Calculated properties

formula, symmetry, method, result, experimental value
KMgAlP2, Cmme, LAK, mass density 2.12 g cm⁻³; E_hull (compound itself excluded from the hull) -13 meV per atom, -
KNi2O4, R-3m, r²SCAN+U, mass density 4.19 g cm⁻³, -
Ho5CdIO12, P1, PBE, mass density 7.93 g cm⁻³; E_hull (compound itself excluded from the hull) -49 meV per atom, -
NaAgBi2S4, P2/m, r2SCAN, mass density 6.11 g cm⁻³; E_hull (compound itself excluded from the hull) 10 meV per atom; E_coh per atom 3.13 eV/atom, -
perovskite potassium nickel trifluoride, -, r2SCAN, mass density 3.99 g cm⁻³; E_hull (compound itself excluded from the hull) -24 meV per atom; E_coh per atom 4.27 eV/atom, density = 3.99 g/cm³ (perovskite)
Li4Cd6Se5S3, P-4m2, r2SCAN, mass density 4.58 g cm⁻³; E_hull (compound itself excluded from the hull) 25 meV per atom; E_coh per atom 2.89 eV/atom, -
KMn2P2, I4/mmm, r2SCAN, mass density 3.35 g cm⁻³; E_coh per atom 3.49 eV/atom; density of states at the Fermi level 0.334 per eV per atom, -
U2Pt5In4, P-3m1, r2SCAN, mass density 13.55 g cm⁻³; E_hull (compound itself excluded from the hull) 60 meV per atom; E_coh per atom 5.15 eV/atom; density of states at the Fermi level 0.65 per eV per atom, -
K2PtSe2, Immm, vdW-DF-cx, mass density 5.39 g cm⁻³; E_hull (compound itself excluded from the hull) -87 meV per atom, -
KCu4S3, P4/mmm, r2SCAN, mass density 4.68 g cm⁻³; E_hull (compound itself excluded from the hull) 3 meV per atom; E_coh per atom 3.68 eV/atom; density of states at the Fermi level 0.42 per eV per atom, "density = 4.565 g/cm³ (tetragonal, X-ray density)"
LaZnIn, P63/mmc, r2SCAN, mass density 6.78 g cm⁻³; E_coh per atom 3.16 eV/atom; density of states at the Fermi level 0.36 per eV per atom, -
La2Mn7O10, I-4m2, r²SCAN+U, mass density 5.14 g cm⁻³; E_hull (compound itself excluded from the hull) 110 meV per atom, -